DFT results

| Formula | Case | Method | Remark | Result |
|---|---|---|---|---|
| anatase TiO₂ with 1 Ti replaced by Zr in a supercell of 16 formula units | stress-free, space group P-4m2, the ideal anatase cell's axes a ≤ b, single domain at 0 K and fixed strain | DFT (PBEsol) | the same calculation in r2SCAN+rVV10 missed its lab check | average static dielectric constant 57.2; static dielectric tensor component εaa 71.6; static permittivity εb 71.6; static dielectric constant along c 28.3 |
| oxidation of the Si-Si linkage in Si(SiH₃)₂(OH)-SiH₃ (a molecular model of silicon) in aqueous media with H₂O₂ as the oxidant | 3 additional explicit water molecules, 1 M etchant, stepwise oxidation | r²SCAN-D4/SMD//B3LYP-D4 | this method missed its lab check | Gibbs free energy of the reactant complex relative to the separated reactants at 25 °C 16.7 kJ mol⁻¹; ΔGIM relative to the sum of the isolated reactants (adduct intermediate, T = 25 °C) 67.1 kJ mol⁻¹; Gibbs free energy of TS2 (Si–O bond formation, Si–Si and O–O bond cleavage, 3 H transfers) relative to the separated reactants at 25 °C 62.7 kJ mol⁻¹; product-complex free energy at 25 °C, referenced to the free reactants -489.4 kJ mol⁻¹ |
| elementary step C₂H₆* → 2CH₃* on CoSi₂(110) (Co/Si-terminated) | - | RPBE//rev-vdW-DF2 | not checked against measurements | ΔE of reaction with adsorbates at infinite separation 0.15 eV |
| O-vacancy defect in a-InGaZnO₄ cooled at 270 K ps⁻¹ | mean over samples | DD-PBE0 | a learned potential made the glass; not checked against measurements | energy of the conduction band minimum relative to the (+2/0) transition level, between each charge state's most favourable site 0.28 eV |
| CH₃CHCH₂ on the silicon-terminated IrSi(011) surface, Miller index referred to axes b < a < c | - | r²SCAN+rVV10//rev-vdW-DF2 | the same calculation in rev-vdW-DF2 missed its lab check on binding energies | ΔG of adsorption at 200 °C and a pressure of 10 Pa, harmonic adsorbate model -0.07 eV; ΔG of adsorption at 300 °C and a pressure of 10 Pa, harmonic adsorbate model 0.21 eV; ΔG of adsorption at 400 °C and a pressure of 10 Pa, harmonic adsorbate model 0.48 eV |
| hydroxylated monoclinic HfO2(-111), with 2.3 terminal OH and 2.3 bridging OH per nm² | C atom (bonded to 3 H and N; one of 2 alike) of intact adsorbed 1,3-dimethylimidazol-2-ylidene, coverage 0.76 per nm² | HSE06 ΔSCF on r²SCAN+rVV10 geometries | its lab check passed, but had no case like this | binding energy Eb of the carbon 1s level with respect to the vacuum level of the surface without adsorbates (calibrated to one measured line) 291.51 eV |
| interstitial carbon in the asymmetric (5̄ 3̄ 4)/(3̄ 2 1) boundary with 31° misorientation in θ-phase CuAl₂ | MLIP stability rank 1/95 (rank 1 most stable), solute coverage 0.91 atoms/nm² | LAK + Landauer transport | the same calculation in r2SCAN missed its lab check on pure metals' clean boundaries | RA_doped − RA_clean 0.106 fΩ m²; resistance-area product 1.14 fΩ m²; average reflection probability R for electrons incident from the (5̄ 3̄ 4) grain 52.2 %; average reflection probability R for electrons incident from the (3̄ 2 1) grain 50.7 %; areal Landauer conductance 0.4512 ×10¹⁵ S/m² |
| bare (110) face of molybdenum | reaction C3H7Si* → C3H7* + Si* at a full inhibitor layer of trichloro(propyl)silane (bound by Si(nPr)Cl3 → SiC3H7* + 3 Cl*; 2.0 per nm²), 1.54 nm² supercell | r²SCAN+rVV10 | this method missed its lab check on layers' densities and losses; other bonds change too | energy barrier to reaction 2.07 eV |